Computed values

formula; case; functional; remark; result
oxygen vacancy with incorporated fluorine near the interface between amorphous Al2O3 and the amorphous SiO2 beneath it; 0.5 Å from interface 2 on the amorphous Al2O3 side; hybrid DFT (HSE06); "one site in one model; includes a wider rearrangement of the stack; not checked against measurements"; F binding energy at fixed charge state q = +1 (free-atom reference, positive = bound) 7.26 eV
an O vacancy with added F near the interface of amorphous La2O3 on amorphous SiO2; 6.1 Å into the amorphous La2O3 from interface 1; HISS; "one site in one model; a nearby site is lower; a lower state of another sort isn't counted; a lower structure may be missing; not checked against measurements"; energy released on binding a free F atom, with the Fermi level at the valence-band maximum of amorphous La2O3 6.98 eV
oxygen vacancy with incorporated fluorine near the interface between amorphous HfO2 and the amorphous SiO2 beneath it; 2.0 Å from interface 1 on the amorphous HfO2 side; DFT (r2SCAN); "one site in one model; the defect moves or rebonds away from this site; a lower structure may be missing; not checked against measurements"; "energy released on binding a free F atom, with the Fermi level at the valence-band maximum of amorphous HfO2 3.79 eV; binding energy of F relative to a free F atom (positive if bound), Fermi level at midgap of amorphous HfO2 6.01 eV"
oxygen-vacancy–fluorine complex near the interface of Al2O3-capped GaN(0001); 2.7 Å into amorphous Al2O3 from interface 1 (Ga face, (0001), of GaN); DFT (r2SCAN); "one site in one model; the carrier is trapped on other atoms nearby; not checked against measurements"; F binding energy at fixed charge state q = +1 (free-atom reference, positive = bound) 6.49 eV
N dangling bond + F, backed by two Si, near the interface of Si3N4 on polar Al0.25Ga0.75N faces; a-Si3N4, 3.3 Å from interface 1 on metal-polar Al0.25Ga0.75N(0001); hybrid DFT (HSE06); "one site in one model; the defect moves or rebonds away from this site; the site was built around H, so may be tight; a lower structure may be missing; the passivant doesn't stay bonded at the defect; not checked against measurements"; "F binding energy at fixed charge state q = -1 (free-atom reference, positive = bound) 1.88 eV; binding energy with respect to free atomic fluorine for a mid-gap Fermi level in Al0.25Ga0.75N (positive means favourable) 1.88 eV; Eb vs. free F atom (EF = Ec of Al0.25Ga0.75N, > 0 if bound) 3.68 eV"
an O vacancy with added F near the interface of SiO2 on Si(001) (model 3); 1.8 Å into the amorphous SiO2 from interface 1; DFT (r2SCAN); "one site in one model; its depth differs with its charge; not checked against measurements"; "F binding energy at fixed charge state q = 0 (free-atom reference, positive = bound) 4.62 eV; Eb vs. free F atom (EF = EC of Si, positive if bound) 4.62 eV"